InGaAl2N4 (Aem2) by r2SCAN meta-GGA => formation energy -0.95 eV atom⁻¹